When intermetallic HfPt<sub>6</sub>Cu<sub>5</sub> in Cmmm, #65 is calculated with r2SCAN meta-GGA, the volume is 14.1 Å³/atom. We ran r²SCAN+rVV10 on Ca10Bi3Sb3 in P-62m and found that its magnetic moment is 0.12 μB/atom. We ran r2SCAN meta-GGA on intermetallic SrPd<sub>2</sub>Sn<sub>2</sub> in C2/m, #12 and found that its bulk modulus is 70 GPa. When intermetallic Zn<sub>2</sub>InAl<sub>2</sub> in I4/mmm, #139 is calculated with r2SCAN meta-GGA, the shear modulus is 37.2 GPa, the Young's modulus is 94.4 GPa, the Poisson ratio is 0.27, the density is 5.44 g/cm³, the hydrostatic bulk modulus is 67.9 GPa and the universal anisotropy index is 0.67. When intermetallic Co<sub>2</sub>Ni<sub>5</sub>Pt<sub>2</sub> in C2/m, #12 is calculated with r2SCAN meta-GGA, the states at the Fermi level is 0.94 per eV per atom. When calcium iridium phosphide (Ca<sub>5</sub>Ir<sub>19</sub>P<sub>12</sub>) in P-62m, #189 is calculated with r2SCAN meta-GGA, the states at the Fermi level per eV per atom of its element (Ca 3d) is 0.25, the states at the Fermi level per eV per atom of its element (Ir 5d) is 0.40 and the states at the Fermi level per eV per atom of its element (P 3p) is 0.17. We ran r2SCAN meta-GGA on intermetallic Co<sub>2</sub>Al<sub>9</sub> in P2<sub>1</sub>/c, #14 and found that its calculated band gap is 0.00 eV. When Ge<sub>2</sub>La<sub>2</sub>Te in R-3m, #166 is calculated with r²SCAN+rVV10, the reflectance (450 nm) is 38 %, the reflectance (550 nm) is 42 %, the reflectance (633 nm) is 53 % and the reflectance (650 nm) is 55 %. We ran r²SCAN+U on zinc iron aluminum oxide (Zn<sub>2</sub>FeAl<sub>3</sub>O<sub>8</sub>) in R-3m, #166 and found that its Neel temperature is 22 K, its mean field temperature is 39 K, its Curie Weiss temperature is -69 K, its magnon bandwidth is 5.6 meV, its fastest magnon speed is 4.0 km/s and its slowest magnon speed is 0.79 km/s. We ran r2SCAN meta-GGA on B2 MnNi and found that its plasma frequency is 6.34 eV, its rms Fermi velocity is 6.19 ×10⁵ m/s, its resistivity times mean free path is 9.98 ×10⁻¹⁶ Ω m² and its spin polarisation of current is 80 %. We ran r²SCAN+U on Ca2MoO6Ti in P21/c, No. 14 and found that its mean Bader charge (Ca) is 1.60 e, its mean Bader charge (Ti) is 2.37 e, its mean Bader charge (Mo) is 2.35 e and its mean Bader charge (O) is -1.32 e. When intermetallic MnRu<sub>5</sub>Al<sub>6</sub> in Cmmm, #65 is calculated with r2SCAN meta-GGA, the log moment slope with log volume is 0.74 and the hydrostatic bulk modulus is 195 GPa. We ran r²SCAN+rVV10 on intermetallic SrCaNi in P2<sub>1</sub>/m, #11 and found that its plasma frequency is 2.54 eV, its rms Fermi velocity is 3.18 ×10⁵ m/s, its resistivity times mean free path is 27.6 ×10⁻¹⁶ Ω m², its lowest plasma frequency is 2.34 eV, its highest plasma frequency is 2.69 eV and its resistivity times mean free path along best axis is 25.3 ×10⁻¹⁶ Ω m². When sodium cadmium platinum oxide (Na<sub>3</sub>Cd<sub>2</sub>PtO<sub>6</sub>) in C2/m, #12 is calculated with r2SCAN meta-GGA, the electrons per atom (filled shells, Cd 4d) is 9.9, the band centre from the Fermi level (filled shells, Cd 4d) is -6.86 eV, the electrons per atom (filled shells, Pt 5d) is 7.4, the band centre from the Fermi level (filled shells, Pt 5d) is -3.99 eV, the electrons per atom (filled shells, O 2p) is 5.1 and the band centre from the Fermi level (filled shells, O 2p) is -2.56 eV. When the 193Ir Mössbauer spectrum of Mg3Ir2P2 in Cmcm is calculated with r2SCAN meta-GGA, the mean isomer shift against Ir metal is 0.51 mm/s. When barium zinc molybdenum oxide (BaZnMo<sub>2</sub>O<sub>8</sub>) in P-3m1, #164 is calculated with r2SCAN meta-GGA, the bulk over shear modulus is 3.01, the longitudinal sound speed is 4.65 km/s, the transverse sound speed is 2.23 km/s, the mean sound speed is 2.51 km/s, the Debye temperature is 291 K and the minimum lattice thermal conductivity is 0.77 W/(m K).